Computed values

Compound	Case	Theory	Heat of solution of Mg on Mo's site [eV]	Heat of solution of Mg on Mo's site at saturation [eV]	Change of volume by one atom of Mg on Mo's site [Å³]
body-centered cubic molybdenum	dilute Mg impurity	DFT (r2SCAN)	0.79	0.79	0.5